Task: estimate the transition-state theory on ωB97M-V//r²SCAN+rVV10 result for (cyclopentadienyl)tris(dimethylamido)hafnium adsorbed on a full inhibitor layer of bis(dimethylamino)dimethylsilane (bound by SiMe2(NMe2)2 + H* → SiC4H12N* + C2H7N; 2.1 per nm²) on amorphous SiO2 with 4.1 OH per nm² (1.45 nm² cell) (remark: not checked against measurements; one patch of a glass that a learned potential made; the slab has a lower form; with estimated vibrations).
Answer: Arrhenius activation energy of molecular desorption (250 °C) 0.82 eV, log10 of the rate constant of molecular desorption in s⁻¹ (150 °C) 9.4, log10 of the rate constant of molecular desorption in s⁻¹ (250 °C) 11.3 and log10 of the rate constant of molecular desorption in s⁻¹ (350 °C) 12.5

Q: What does transition-state theory on rev-vdW-DF2//r²SCAN+rVV10 give for bis(ethylcyclopentadienyl)ruthenium adsorbed on a full inhibitor layer of HCOOH (bound by HCOOH → CHO2* + ½ H2; 7.6 per nm²), less one molecule per cell, on bare Ru(0001) (1.57 nm² cell) (remark: not checked against measurements; with estimated vibrations)?
A: The Arrhenius activation energy of molecular desorption (250 °C) is 0.63 eV, the log10 of the rate constant of molecular desorption in s⁻¹ (150 °C) is 10.8 and the log10 of the rate constant of molecular desorption in s⁻¹ (250 °C) is 12.2.

Task: estimate the transition-state theory on HSE06-D3(BJ)//r²SCAN+rVV10 result for hexafluoroacetylacetone (enol) adsorbed on amorphous Si3N4, surface groups: 4.3 NH2/nm² + 4.3 NH/nm² (1.16 nm² supercell) (remark: not checked against measurements; one patch of a glass that a learned potential made; the slab has a lower form).
Answer: Arrhenius activation energy of molecular desorption (250 °C) 0.65 eV, log10 of the rate constant of molecular desorption in s⁻¹ (150 °C) 10.4, log10 of the rate constant of molecular desorption in s⁻¹ (250 °C) 11.9 and log10 of the rate constant of molecular desorption in s⁻¹ (350 °C) 12.8

Task: estimate the transition-state theory on r²SCAN+rVV10 result for MoOF4 adsorbed on a full inhibitor layer of butanethiol (bound by BuSH → C4H9* + S* + ½ H2; 2.7 per nm²), less one molecule per cell, on W(110) (clean surface) (1.48 nm² supercell) (remark: not checked against measurements; with estimated vibrations).
Answer: Arrhenius activation energy of molecular desorption (400 °C) 4.01 eV, log10 of the prefactor of molecular desorption in s⁻¹ (400 °C) 18.5, log10 of the rate constant of molecular desorption in s⁻¹ (250 °C) -20.1, log10 of the rate constant of molecular desorption in s⁻¹ (400 °C) -11.5 and log10 of the rate constant of molecular desorption in s⁻¹ (550 °C) -6.0

Q: What does transition-state theory on rev-vdW-DF2//r²SCAN+rVV10 give for MoO2Cl2 adsorbed on a full inhibitor layer of hexamethyldisilazane (bound by SiMe3(NHSiMe3) + H* → SiC3H9* + SiC3H11N; 2.7 per nm²), less one molecule per cell, on a-Al2O3 with a surface OH coverage of 7.2 per nm² (1.11 nm² supercell) (remark: not checked against measurements; one patch of a glass that a learned potential made; the slab has a lower form; with estimated vibrations)?
A: The Arrhenius activation energy of molecular desorption (400 °C) is 0.95 eV, the log10 of the rate constant of molecular desorption in s⁻¹ (250 °C) is 8.6, the log10 of the rate constant of molecular desorption in s⁻¹ (400 °C) is 10.7 and the log10 of the rate constant of molecular desorption in s⁻¹ (550 °C) is 12.0.

Task: estimate the transition-state theory on ωB97M-V//r²SCAN+rVV10 result for dichlorobis(cyclopentadienyl)hafnium adsorbed on a full inhibitor layer of acetylacetone (enol) (bound by Hacac + OH* → C5H7O2* + H2O; 3.3 per nm²), less one molecule per cell, on a-HfO2 with a surface OH coverage of 6.7 per nm² (1.19 nm² supercell) (remark: not checked against measurements; one patch of a glass that a learned potential made; with estimated vibrations).
Answer: Arrhenius activation energy of molecular desorption (250 °C) 0.67 eV, log10 of the rate constant of molecular desorption in s⁻¹ (150 °C) 9.7, log10 of the rate constant of molecular desorption in s⁻¹ (250 °C) 11.2 and log10 of the rate constant of molecular desorption in s⁻¹ (350 °C) 12.2